Calculated properties

crystal; space group; system; theory; remark; WF [eV]
Mo; Im-3m; isolated [100] nanowire with a diameter of 0.62 nm, made, 6 atoms per unit cell; RPBE on rescaled r²SCAN geometries; this method missed its lab check on elements' work functions; 3.50